First-principles data

Formula & Space group & System & Theory & net magnetic moment of the simulation cell (spin only) [μB] & Largest local magnetic moment (spin contribution) [μB] \\
\hline
KBiS2 & R-3m & neutral Bi-on-S antisite, 28-atom cell & r²SCAN & 1 & 0.246 \\
lanthanum oxide & No. 164 & nitrogen-on-oxygen substitution (NO) (6-fold site), under -1% of biaxial strain in the (0001) plane, 1 in 18 & GGA-PBE & 1 & 0.872 \\